With DFT-PBE, we obtain for ScGaO3 [C2/m] (-3% uniaxial strain along [100]) an electron effective mass m* of 0.45 m_0.
Experiment gives unstrained HgGa2Se4 (thiogallate, I-4) a smallest direct gap of 1.95 eV (300 K, optical). Calculations on defect chalcopyrite HgGa2Se4 [I-4] (-3% biaxial strain in the (110) plane, other dimensions held) with HSE06@PBE yield a calculated Eg^dir of 1.790 eV.
Calculations on Al₂InN₂As [Imm2] with DFT-PBEsol yield a ΔEf of -0.6 eV atom⁻¹.
Calculations on GaIn₅AsP₂Sb₃ [Pm] (+5.4% shear strain between [010] and [001]) with DFT-PBEsol yield a calculated band gap of 0.0 eV.
With SCAN, we obtain for Ti₃WO₈ [C2/m] a magnetic moment per atom of 0.2 μ_B/atom.
Calculations on MoNbSe₂Te₂ [P6̄m2] with DFT-PBE yield a calculated band gap of 0.0 eV.
With DFT-PBE, we obtain for SnPbLi₂ [P4/mmm] (+3% uniaxial strain along [110]) an avg. transverse strain εT of -0.647 %.
Calculations on Ba3Ti2SnO9 [Cmmm] (+1.12% shear strain between [010] and [100]) with DFT-PBE (remark: doubtful) yield an electron effective mass m* of 1.58 m_0.
Calculations on In2GaAlN4 [P3m1] with DFT-PBEsol yield an a-axis length of 3.335 Å, a unit cell dimension c of 10.93 Å, a mass per unit volume of 6.034 g cm⁻³ and an average nearest-neighbor distance ⟨dNN⟩ of 1.993 Å.
With PET-OMat-S (machine-learned potential), we obtain for CdHgTe2 [P3m1] an elastic stiffness c44 of 11.13 GPa, a Poisson's ratio from the Hill-averaged bulk and shear moduli of 0.317, a longitudinal sound speed in the polycrystalline material of 2.757 km/s, a vt (polycrystal) of 1.427 km/s and a Debye temperature from elastic wave velocities of 143.1 K.
With PET-MAD-S 1.6 (machine-learned potential), we obtain for ordered Hf₀.₈Zr₀.₂N [R3̄m] (-0.5% biaxial strain in the (0001) plane) an average volume per atom of 12 A^3/atom.
In experiments on AlAs (F-43m), the shear modulus is 42.4 GPa and the Young's modulus is 116 GPa. With DFT-PBE, we obtain for wurtzite AlAs [P6₃mc] a Voigt–Reuss–Hill shear modulus of 38.43 GPa, an E_VRH of 96.87 GPa and a structural energy difference relative to the P63/mmc form of -237.2 meV/atom.